Computed values

- H:Si(100)-2×1 with both atoms of every dimer singly terminated, reaction Si-H* + Zr(NEtMe)4 → Si-Zr(NEtMe)3* + HNEtMe (ligand exchange on a hydrogen-ended surface), cell area 1.18 nm²: r2SCAN+rVV10 (remark: crowded by its periodic images; the saddle covers only part of the step) TS bond length of the new H-N bond 1.35 Å, TS bond length of the new Zr-Si bond 4.53 Å, saddle-point distance R(Si···H) of the bond broken in the reaction 1.81 Å, saddle-point distance R(Zr···N) of the bond broken in the reaction 2.21 Å, lower bound on the imaginary frequency of the transition state 979 cm⁻¹
- OH-terminated α-cristobalite SiO₂(101) with 4.9 OH nm⁻² as single silanols, reaction Sn-O-H* + SiMe3(NMe2) → Sn-O-SiMe3* + HNMe2 (next cycle's ligand exchange; following O-H* + SnCl4 → O-SnCl3* + HCl and then O-SnCl3* + H2O → O-SnCl2(OH)* + HCl and then O-SnCl2(OH)* + H2O → O-SnCl(OH)2* + HCl and then O-SnCl(OH)2* + H2O → O-Sn(OH)3* + HCl; the grafted Sn is bonded to one O and one OH of the surface), cell area 1.63 nm²: r2SCAN+rVV10 (remark: the reference surface relaxed to a lower form; the saddle covers only a later part of the step; the starting fragment isn't quite the equation's) TS bond length of the new H-N bond 1.03 Å, TS bond length of the new Si-O bond 1.93 Å, saddle-point distance R(O···H) of the bond broken in the reaction 2.36 Å, saddle-point distance R(Si···N) of the bond broken in the reaction 2.12 Å
- β-Si3N4(0001) with 6.0 NH2 and 6.0 NH per nm², reaction N-Zr(NH2)(NMe2)2* + NH3 → N-Zr(NH2)2(NMe2)* + HNMe2 (co-reactant's ligand exchange; following N-H* + Zr(NMe2)4 → N-Zr(NMe2)3* + HNMe2 and then N-Zr(NMe2)3* + NH3 → N-Zr(NH2)(NMe2)2* + HNMe2; the grafted Zr is bonded to one NH and one NH2 of the surface), 1.50 nm² cell: r2SCAN+rVV10 TS bond length of the new H-N bond 1.31 Å, TS bond length of the new Zr-N bond 2.33 Å, saddle-point distance R(N···H) of the bond broken in the reaction 1.29 Å, saddle-point distance R(Zr···N) of the bond broken in the reaction 2.27 Å, lower bound on the imaginary frequency of the transition state 1163 cm⁻¹
- hydroxylated alpha-Al₂O₃(0001) (5.1 terminal and 5.1 bridging OH per nm²), reaction O-H* + SiH3(NiPr2) → O-SiH3* + HNiPr2 (first ligand exchange), 1.37 nm² supercell: r2SCAN+rVV10 transition-state interatomic distance of the H–N bond made in the reaction 1.32 Å, transition-state interatomic distance of the Si–O bond made in the reaction 2.04 Å, R(O-H) in the transition-state geometry, bond broken 1.17 Å, R(Si-N) in the transition-state geometry, bond broken 1.84 Å, lower bound on the imaginary frequency of the transition state 1001 cm⁻¹